Within LAK on r²SCAN geometries, an O atom (bonded to 1 In and 2 Ga; 2.83 Å from the defect) at an O vacancy holding two H (charge 0; as two H on metals; the missing O was bonded to 2 In and 1 Ga; nearest metals In at 2.0 Å, Ga at 2.0 Å, In at 2.9 Å, Ga at 3.6 Å and Ga at 3.9 Å) in non-crystalline InGaZnO4 (remark: such values missed their lab check; a learned potential made the glass; includes a lasting rearrangement of the glass) is found to have a nuclear quadrupole coupling constant C_Q of ¹⁷O of 6.07 MHz.